crystal & symmetry & method & remark & result & experimental value \\
\hline
trigonal BaMg₂P₂(0001)/tetragonal Ba₄Sb₂O(001) & - & r2SCAN+rVV10 & - & work per unit area to separate the interface into two free surfaces 0.724 J/m^2; shortest film–substrate distance 2.76 Å; interface dipole potential 0.177 eV & - \\
tetragonal CuHfGeAs & No. 129 & DFT (r2SCAN) & - & r2SCAN work of adhesion to Zn(0001) 1.27 J/m^2 & - \\
fcc Au(100)/cubic SrN₂O₆(100), coincidence cell 2 & - & r2SCAN+rVV10 & this method failed a lab check: work of separation & work per unit area to separate the interface into two free surfaces 0.300 J/m^2 & - \\
P63/mmc Mg(0001) on F-43m InP(111)A, fit 2 & - & r2SCAN+rVV10 with HSE06 band edges & this method failed a lab check: a barrier's change between two metals on one substrate & n-type Schottky barrier 0.297 eV; p-type Schottky barrier 1.08 eV & - \\
tetragonal Zr₂Ni(110)/cubic LaNi₂(111) & - & r2SCAN+rVV10 & - & shortest film–substrate distance 2.47 Å; contact potential 0.155 eV & - \\
rock-salt LaBi(100) contact on cubic BaSnO₃(100) & - & r2SCAN+rVV10 with HSE06 band edges & this method failed a lab check: a barrier's change between two metals on one substrate & n-type Schottky barrier -0.416 eV; p-type Schottky barrier 3.00 eV & - \\
hexagonal Zr(0001)/hexagonal TaSi₂(0001) & - & r2SCAN+rVV10 & - & work per unit area to separate the interface into two free surfaces 4.44 J/m^2; shortest film–substrate distance 2.53 Å; contact potential 0.156 eV & - \\
L10 CuAu & P4/mmm & PBEsol, harmonic & - & lowest zone-centre optic phonon wavenumber calculated with PBEsol (negative when imaginary) 152 cm^-1; highest Γ-point phonon frequency without LO-TO splitting (PBEsol) 204 cm^-1; lowest phonon frequency at cell-doubling q-points (PBEsol, negative if imaginary) -13 cm^-1; most negative imaginary-mode wavenumber calculated with the PBEsol functional (0 if none) -13 cm^-1; maximum phonon frequency (PBEsol) 212 cm^-1 & - \\
MoSTe/PdS₂ bilayer & - & r2SCAN+rVV10 with HSE06 band edges & this method failed a lab check: barrier for holes & Ev(PdS₂) - Ev(MoSTe) -1.40 eV & - \\
Cmcm YSi(001) on Pm-3m NbO(100) & - & r2SCAN+rVV10 & - & work per unit area to separate the interface into two free surfaces 2.52 J/m^2; shortest film–substrate distance 2.42 Å; contact potential -0.287 eV & - \\
cubic PtSn₂(111)/hexagonal Ru(0001) & - & r2SCAN+rVV10 & - & work per unit area to separate the interface into two free surfaces 2.70 J/m^2; shortest film–substrate distance 2.70 Å; contact potential -0.853 eV & - \\
rock-salt ThSe(100) contact on tetragonal AgInSe₂(101) & - & r2SCAN+rVV10 with HSE06 band edges & this method failed a lab check: a barrier's change between two metals on one substrate & n-type Schottky barrier -0.302 eV; p-type Schottky barrier 1.18 eV & - \\
Ga0.5625Al0.4375N–AlN heterointerface on Ga0.5625Al0.4375N(0001) & - & HSE06 with spin–orbit coupling & this method failed a lab check: barrier for holes & Ev(Al₀.₄₃₇₅Ga₀.₅₆₂₅N) - Ev(AlN) 0.277 eV & - \\
CdTe–CdTe₀.₈₇₅S₀.₁₂₅ heterointerface on CdTe(001) & - & HSE06 with spin–orbit coupling & - & Ec(CdS₀.₁₂₅Te₀.₈₇₅) - Ec(CdTe) -0.183 eV; Ev(CdTe) - Ev(CdS₀.₁₂₅Te₀.₈₇₅) 0.0154 eV; calculated band gap Eg of CdTe 1.27 eV; calculated band gap Eg of CdTe0.875S0.125 1.10 eV & - \\
wurtzite-derived Mg₂SbN₃ & - & DFT (r2SCAN) & - & net magnetization 0.0 Bohr magnetons per atom & - \\
cubic LaRh₂(100)/hexagonal MgTe(11-20) & - & r2SCAN+rVV10 & this method failed a lab check: work of separation & work per unit area to separate the interface into two free surfaces 1.53 J/m^2 & - \\
cubic BaZrO₃(100)/tetragonal InGaP₂(100) [zincblende (110)] heterostructure & - & r2SCAN+rVV10 with HSE06 band edges & - & Ev(BaZrO₃) - Ev(InGaP₂) -2.19 eV; Ec(BaZrO₃) - Ec(InGaP₂) 0.708 eV & - \\
orthorhombic Si₂N₂O(110)/rhombohedral GaF₃(01-12) heterostructure & - & r2SCAN+rVV10 with HSE06 band edges & - & Ev(Si₂N₂O) - Ev(GaF₃) 3.29 eV; Ec(Si₂N₂O) - Ec(GaF₃) 2.18 eV & - \\
fcc Pt(100) contact on monoclinic HfO₂(111), coincidence cell 2 & - & r2SCAN+rVV10 with HSE06 band edges & this method failed a lab check: a barrier's change between two metals on one substrate & n-type Schottky barrier 2.57 eV; p-type Schottky barrier 3.09 eV & Pt on HfO2: Schottky barrier for electrons 3.3 eV (film, from band gap minus valence band offset, XPS), Schottky barrier for holes 2.8 eV (film, 298 K, insulator valence band top to Pt Fermi level, XPS valence band spectra) \\
Pd(111) on corundum-structured Al₂O₃(01−12) & - & r2SCAN+rVV10 with HSE06 band edges & - & n-type Schottky barrier 4.61 eV & - \\
orthorhombic ZrLa₂O₅ & No. 62 & DFT (r2SCAN) & - & modulus of rigidity 53 GPa; modulus of elasticity in tension 139 GPa & - \\
Im-3m Nb(110) on Fm-3m SrF2(110), fit 2 & - & r2SCAN+rVV10 & this method failed a lab check: work of separation & work per unit area to separate the interface into two free surfaces 0.670 J/m^2 & - \\
ScCu2Al & Fm-3m & DFT (r2SCAN) & - & heat of formation -0.4 eV atom⁻¹ & - \\
Pm-3m CsCl(110) on F-43m BeS(100), fit 2 & - & r2SCAN+rVV10 with HSE06 band edges & - & Ev(CsCl) - Ev(BeS) -1.01 eV; Ec(CsCl) - Ec(BeS) 1.50 eV & - \\